Formula; Symmetry; Case; Theory; Remark; Result
6-atom magnesium nucleus on the clean MgO(100) surface; -; minimum-energy configuration found, non-reacted with the surface; rev-vdW-DF2; "the same calculation in r2SCAN+rVV10 missed its lab check; a larger cell may hold a lower, longer shape"; "per-atom dissociation energy of the supported cluster into isolated adatoms 0.21 eV; energy cost of splitting off one atom as an isolated adatom 0.30 eV; ΔE per atom relative to bulk metal 0.80 eV; E_b/n relative to isolated gas-phase atoms (positive = bound) 0.57 eV; splitting energy into 4-atom + 2-atom adsorbed clusters 0.58 eV; splitting energy into 3-atom + 3-atom adsorbed clusters 0.78 eV"
transition state for the gas-phase addition reaction CrO2Cl2 + NH3 → Cr(NH2O)(OH)Cl2; -; S = 1 pathway, step 1 of 2; ωB97X-D3(BJ); -; "unsigned imaginary frequency ν_i 479 1/cm; r(O–N) for the extra bond linking the two reactants 1.88 angstrom; Mayer bond order for the additional inter-reactant O-N bond 0.45; sum of Hirshfeld charges on the atoms of the first reactant -0.49 e; integrated spin density on the atoms of reactant 1 1.49"
gaseous GeF3(OH); -; name: trifluoro(hydroxy)germane; binary-encounter-Bethe (BEB) theory on G0W0 levels//ωB97X-D3(BJ); not checked against measurements; "total electron-impact ionization cross section at 200 eV 6.98 Å²; total electron-impact ionization cross section at 500 eV 4.56 Å²; total electron-impact ionization cross section at 1000 eV 2.89 Å²"
pristine GaAs(110); -; "surface As atom (bonded to 3 Ga, and to Mo of the adsorbate; 0.2 Å below the adsorbate-free surface's top heavy atom) beside intact adsorbed MoF6, surface concentration Γ = 0.74 nm⁻²"; HSE06 ΔSCF on r²SCAN+rVV10 geometries; "its lab check passed, but had no case like this; its calibration, in a metal, may not carry over"; BE(As 3d5/2) relative to E_vac of the surface prior to adsorption (single-line experimental calibration) 46.09 eV
clean Ge(111)-2×2 with adatoms; -; "reaction BCl3(g) → BCl2* + Cl* (dissociative adsorption; BCl2 goes to the Ge rest atom and Cl to the Ge adatom) at an adatom and the nearest rest atom (bare Ge and bare Ge), 1.66 nm² cell"; r²SCAN+rVV10; this method missed its lab check on barriers; "activation energy with respect to the adsorbed reactant 0.41 eV; transition state energy with respect to the isolated reactants -0.60 eV; reverse activation energy 0.38 eV"
CH3CH(CH3)OH on Me-amd-precovered Ru(0001) (3.1 Me-amd/nm²); -; 1.59 nm² cell, Me-amd: N,N'-dimethylacetamidinate; RPBE//rev-vdW-DF2; "the same calculation in rev-vdW-DF2 missed its lab check on clean surfaces; the clean surface's cell may differ in width; it binds differently on the clean surface"; adsorption energy difference from the bare surface (positive if weaker) 0.24 eV
the reaction (CH3)2NNH2* → N(CH3)2* + NH2* on Mo(110) precovered with 10.7 F per nm²; -; 1.12 nm² cell; RPBE//rev-vdW-DF2; "the layer has a lower arrangement that the search missed; the layer rearranges into a higher form than its reference, and a lower one may exist; any barrier to entering the layer is left out"; transition-state energy relative to the gas-phase reactant -0.13 eV
cuprite Cu2O; -; Na_{Cu}, lowest-energy configuration for each charge state; DD-r²SCAN; not checked against measurements; "defect relaxation volume for q = 0 7.4 Å³; rate of change of formation energy with (001) in-plane biaxial tensile strain at charge 0 -15 meV/%; strain derivative of the defect formation energy for uniaxial stress along [110] (tensile strain positive), charge state 0, minimum over defect orientations -12 meV/%; rate of change of the formation energy with uniaxial-stress tensile strain along [110], q = 0, highest value over orientations 4 meV/%"
amorphous SiO2 with 4.1 OH per nm²; -; "C atom (in C12H28HfO4; bonded to H, O and 2 C; C-O 1.48 Å, C-C 1.51 Å) of reacted Hf(OiPr)4 (split into C9H21HfO3 (on O) and C3H7O (on Si)), coverage 0.34 per nm²"; HSE06 ΔSCF on r²SCAN+rVV10 geometries; "not checked against measurements; one small patch, and a learned potential made the glass; the surface is metastable, as it has a lower form; other products may be lower"; core-level C 1s binding-energy shift (relative to C bonded to H, O and 2 C in gaseous Hf(OiPr)4) 0.40 eV
Co; Fm-3m, no. 225; Mn_Co + H_i defect complex, separated by 3.05 Å, 3 host atoms adjacent to both, 6 Co around H, 108-site supercell; r²SCAN; -; "local magnetic moment on Mn 3.46 μB; local magnetic moment on H 0.02 μB"
GaN; P63mc; interstitial Be at the threading screw (c-type) dislocation, Burgers vector [0001], line along [0001], lowest core structure found, one defect per 10.4 Å of line; dielectric-dependent r²SCAN hybrid on r²SCAN geometries; the same calculation in r2SCAN missed its lab check in Si; defect–dislocation interaction energy at E_F = E_g/2 above the VBM, attraction counted as positive, charge 0 at the core and +2 in bulk 3.06 eV
bare amorphous HfO2; -; "C atom (in C2H3O2; bonded to 2 O and C) of reacted acetic acid (split into C2H3O2 (on Hf) and H (on O)), coverage 0.84 per nm²"; r²SCAN ΔSCF on r²SCAN+rVV10 geometries; "not checked against measurements; one small patch, and a learned potential made the glass; other products may be lower; less sure, as electrons probably drifted into a level that the hole pulls down"; "C 1s core-level shift (CLS) from the line of C with bonds to 2 O and to C in gas-phase AcOH -1.33 eV; core-hole screening contribution to the C 1s binding energy shift with respect to C bound to 2 O and another C in gaseous AcOH -1.64 eV"